DFT results

- Cu2CdGeSSe3(0 1 0) surface (space group #8), 12.0 Å film: HSEsol electron affinity 4.46 eV
- Rb2K2CdP2(11-20) surface (space group #166), 8.7 Å film: DFT-HSE06 electron affinity 2.21 eV